Sc2WB6 (R-3m), temperature: 600, bands: hse06 by Boltzmann transport at a constant relaxation time (r2SCAN's bands fitted to HSE06's, with spin-orbit coupling) => undoped Seebeck coefficient at 600 K -42 μV K⁻¹
hexagonal GeSb2Te4 (R-3m), temperature: 600, bands: hse06 by Boltzmann transport at a constant relaxation time (r2SCAN's bands fitted to HSE06's, with spin-orbit coupling) => undoped Seebeck coefficient at 600 K 54 μV K⁻¹